{"formula": "In0.5Ga0.5As(110)–Al2O3 interface structure", "case": "As atom (bonded to 2 Ga at 2.44 to 2.47 Å and 1 In at 2.63 Å; 1.6 Å from the defect's centre; 0.6 Å into the In0.5Ga0.5As from the interface) at an As dangling bond (backed by two Ga and one In) with added F (charge -2; 1.7 Å into the In0.5Ga0.5As from the interface) in a stack", "xc": "PBEsol ΔSCF on HSE06 geometries", "remark": "atoms' shifts narrowly missed their lab check; one small model of the interface; the alloy is an ordered stand-in; the passivant doesn't stay bonded at the defect; the defect has rebonded away from its first site", "XPS binding-energy shift of As 3d from the same atom's defect-free value [eV]": -1.24, "As 3d binding-energy shift excluding final-state screening, vs. the same atom with no defect [eV]": -1.06, "core-hole screening contribution to the As 3d shift with respect to the same atom in the absence of the defect [eV]": -0.18}
{"formula": "rhombohedral yttrium oxide fluoride", "case": "As on the O site (As_O)", "xc": "hybrid DFT (HSE06)", "remark": "a charge may not be stable; not checked against measurements", "E_ZPL (hole capture, initial charge -1) [eV]": 3.38, "E_rel (h⁺ capture at q = -1) [eV]": 0.98, "mean phonon energy ħω for hole capture at q = -1 [meV]": 51, "lower-bound Huang-Rhys factor for capture of a hole by the defect with charge -1": 19.2, "classical activation energy for non-radiative capture of a hole by the defect with charge -1 [eV]": 1.47, "peak photon energy emitted if hole capture by the -1 charge state is radiative [eV]": 2.40}
{"formula": "ferroelectric o-phase (Pca21) HfO2 (111) layer between two grounded Ru (0001) contacts", "case": "6 cation planes thick, hcp Ru strained to fit the film, abrupt single-domain model, polarization counted from cubic fluorite, with 1/2 O removed for each outermost cation at its top interface", "xc": "TASK on r²SCAN+rVV10 geometries", "remark": "not checked against measurements; such voltages were far off in lab checks, mostly with the wrong sign", "built-in bias Vbi (TE minus BE electron barrier, D = 0) [V]": -0.29}
{"formula": "uncovered, distorted (100) face of TaN in its cubic phase", "case": "N atom (bonded to 2 C and Hf) of intact adsorbed Hf(NEtMe)4, coverage 0.65 per nm²", "xc": "r²SCAN ΔSCF on r²SCAN+rVV10 geometries", "remark": "its lab check passed, but had no case like this; the thin slab distorts; the surface is metastable, as it has a lower form; the slab is probably too thin, so it may be 0.4 eV off; the hole is probably overscreened in this small cell; a charge-transfer final state, so the main line may lie higher", "BE(N 1s) relative to the Fermi edge with single-line experimental calibration [eV]": 399.09, "EB(N 1s) − EB(substrate N 1s) [eV]": 0.67, "N 1s core-level shift from the substrate line (final-state part only) [eV]": 1.64}